Computed values

- tetragonal YFe₈Al₄ [I4/mmm]: DFT (r2SCAN) electron occupation of the 4d subshell per yttrium atom 2.4, yttrium 4d band centre (filled states only, Fermi level at zero) -2.31 eV, electron occupation of the 3d subshell per iron atom 6.7, iron 3d band centre (filled states only, Fermi level at zero) -2.59 eV, electron occupation of the 3p subshell per aluminum atom 2.5, aluminum 3p band centre (filled states only, Fermi level at zero) -3.53 eV
- hexagonal Sc₆FeSn₂ [P-62m]: DFT (r2SCAN) modulus of elasticity in shear 43.6 GPa, Young's modulus (Y) 109 GPa, Poisson ratio 0.25, theoretical density 4.61 g cm⁻³, hydrostatic bulk modulus 72.1 GPa, universal anisotropic index 0.85